Calculated properties

Calculations on an O atom (bonded to 1 In, 2 Ga and 1 Zn; 3.60 Å from the defect) at interstitial H (charge +1; as a hydroxyl; nearest metals Ga at 2.5 Å, Zn at 2.5 Å, Zn at 2.7 Å, Ga at 2.7 Å and Ga at 2.8 Å) in amorphous InGaZnO4 with HSE06 on r2SCAN geometries (remark: such values missed their lab check; a learned potential made the glass; includes a lasting rearrangement of the glass) yield a NQCC C_Q for ¹⁷O of 3.20 MHz.